r²SCAN predicts that Pt$_2$Co$_3$Fe [Cmmm, no. 65] (pH: 0) has a r²SCAN electrosorption potential of OH of -0.55 V and a DFT-r2SCAN electrosorption valency of *OH of -1.3.